DFT results

Q: What does r2SCAN+U give for FeSc₂PuO₈ (Cmmm)?
A: The electron m* (∥ b) is 44 m_e and the electron effective mass along the a axis is 46 m_e.

Q: What does r2SCAN+U give for CaFeGaO₄ (Cmcm)?
A: The electron m* (∥ b) is 4.8 m_e and the electron effective mass along the a axis is 10 m_e.

Q: What does r2SCAN+rVV10 give for CdBe₄Te₅ (I4̄m2)?
A: The electron eff. mass (ab plane) is 0.30 m_e and the c-axis electron effective mass is 7.3 m_e.

Q: What does r2SCAN+rVV10 give for C₉H₉CrNO₇ (Cc)?
A: The c-axis electron effective mass is 1.7 m_e, the electron m* (∥ b) is 15 m_e and the me* (⊥ bc) is 22 m_e.

Q: What does r2SCAN+U+rVV10 give for FeUI₆ (C2/m)?
A: The electron effective mass along a direction 2° from [001] is 11 m_e.

Q: What does r²SCAN give for Li₃ScBr₄Cl₂ (C2)?
A: The me* (9° from [101]) is 3.6 m_e, the electron m* (∥ b) is 4.5 m_e and the me* (9° from [101̄]) is 9.8 m_e.

Task: estimate the r²SCAN result for Na2Er2O(BO3)2 (P21/c).
Answer: electron m* (∥ b) 0.56 m_e, effective mass of electrons at an angle of 8° to the normal of the ab plane 0.57 m_e and electron effective mass along a direction 8° from [100] 0.61 m_e

Q: What does r²SCAN give for AgAl2O2(PO4) (C2/c)?
A: The effective mass of electrons at an angle of 2° to the normal of the ab plane is 0.47 m_e, the electron m* (∥ b) is 0.53 m_e and the electron effective mass along a direction 2° from [100] is 0.61 m_e.

Q: What does r²SCAN give for AgPdRhF₆ (P4₂nm)?
A: The electron eff. mass (ab plane) is 7.5 m_e and the c-axis electron effective mass is 4.8 m_e.

Task: estimate the r²SCAN result for RaSnTeO₆ (P312).
Answer: electron eff. mass (ab plane) 0.39 m_e and c-axis electron effective mass 0.51 m_e

Task: estimate the r²SCAN result for EuZnH₄ (Pnma).
Answer: electron m* (∥ b) 1.0 m_e, c-axis electron effective mass 1.0 m_e and electron effective mass along the a axis 1.4 m_e

Q: What does r2SCAN+rVV10 give for NaGaSn2Br6 (R3)?
A: The electron eff. mass (ab plane) is 1.2 m_e and the c-axis electron effective mass is 0.92 m_e.

Q: What does r2SCAN+rVV10 give for Tl₃La₂US₆ (C2/m)?
A: The CB effective mass me* at 2° from the a* direction is 1.0 m_e, the electron m* (∥ b) is 1.8 m_e and the electron effective mass along a direction 2° from [001] is 3.0 m_e.

Q: What does r2SCAN+rVV10 give for LiTl₂AgTe₂ (Ibam)?
A: The electron m* (∥ b) is 0.18 m_e, the electron effective mass along the a axis is 0.19 m_e and the c-axis electron effective mass is 0.65 m_e.

Q: What does r2SCAN+rVV10 give for KAg₂InCl₆ (R3)?
A: The electron eff. mass (ab plane) is 0.43 m_e and the c-axis electron effective mass is 0.50 m_e.

Task: estimate the r²SCAN result for SrGaAlS₄ (P4/nbm).
Answer: electron eff. mass (ab plane) 0.55 m_e and c-axis electron effective mass 0.27 m_e

Task: estimate the r2SCAN+rVV10 result for C₁₃H₁₁N₃O₃S (C2).
Answer: electron m* (∥ b) 1.4 m_e and electron effective mass along a direction 3° from [100] 5.6 m_e

Q: What does r2SCAN+U give for LiAg₃Mn₂O₆ (C2/m)?
A: The electron m* (∥ b) is 0.56 m_e, the electron effective mass along a direction 2° from [100] is 0.59 m_e and the effective mass of electrons at an angle of 2° to the normal of the ab plane is 2.3 m_e.

Task: estimate the r²SCAN result for LaRhO₃ (Imma).
Answer: c-axis electron effective mass 1.1 m_e, electron effective mass along the a axis 1.6 m_e and electron m* (∥ b) 2.3 m_e

Q: What does r²SCAN give for RbCd(CO₃)F (P6̄m2)?
A: The electron eff. mass (ab plane) is 0.40 m_e and the c-axis electron effective mass is 0.51 m_e.

Q: What does r²SCAN give for Mg3HfTi2N6 (C2/m)?
A: The electron m* (∥ b) is 0.39 m_e, the CB effective mass me* at 17° from the a* direction is 0.45 m_e and the electron effective mass along a direction 17° from [001] is 0.64 m_e.

Q: What does r²SCAN give for LiAcVN₃ (Cmcm)?
A: The c-axis electron effective mass is 0.33 m_e, the electron effective mass along the a axis is 0.42 m_e and the electron m* (∥ b) is 2.6 m_e.

Q: What does r2SCAN+U+rVV10 give for TlCoInCl₆ (C2)?
A: The electron m* (∥ b) is 11 m_e and the CB effective mass me* at 17° from the a* direction is 28 m_e.

Q: What does r²SCAN give for La₃Mg₂TaO₉ (P2₁/c)?
A: The electron m* (∥ b) is 2.3 m_e and the electron effective mass along the a axis is 18 m_e.

Task: estimate the r²SCAN result for SrRhF5 (C2/c).
Answer: c-axis electron effective mass 0.58 m_e, me* (⊥ bc) 33 m_e and electron m* (∥ b) 40 m_e

Q: What does r²SCAN give for InTa(PO₄)₂ (C2/m)?
A: The electron m* (∥ b) is 0.69 m_e, the electron effective mass along a direction 15° from [100] is 3.6 m_e and the effective mass of electrons at an angle of 15° to the normal of the ab plane is 6.0 m_e.

Q: What does r2SCAN+rVV10 give for Na₃LaCe₂Se₆ (C2/m)?
A: The CB effective mass me* at 3° from the a* direction is 6.6 m_e, the electron effective mass along a direction 3° from [001] is 6.9 m_e and the electron m* (∥ b) is 7.3 m_e.

Task: estimate the r²SCAN result for RbLu(SeO₃)₂ (P6₃mc).
Answer: electron eff. mass (ab plane) 1.4 m_e and c-axis electron effective mass 2.2 m_e

Q: What does r²SCAN give for NpHS (P6̄m2)?
A: The electron eff. mass (ab plane) is 0.59 m_e and the c-axis electron effective mass is 0.18 m_e.

Q: What does r2SCAN+rVV10 give for Tl₂LaYSe₄ (P2/m)?
A: The electron effective mass along the a axis is 0.52 m_e, the electron m* (∥ b) is 0.94 m_e and the out-of-plane (⊥ ab) electron effective mass m* is 3.9 m_e.

Q: What does r²SCAN give for K₇CaGd₂B₁₅O₃₀ (R32)?
A: The electron eff. mass (ab plane) is 0.67 m_e and the c-axis electron effective mass is 0.66 m_e.

Task: estimate the r2SCAN+rVV10 result for NaTl₂ScCl₆ (P2₁/c).
Answer: electron effective mass along a direction 8° from [001] 3.4 m_e, electron m* (∥ b) 4.2 m_e and CB effective mass me* at 8° from the a* direction 7.1 m_e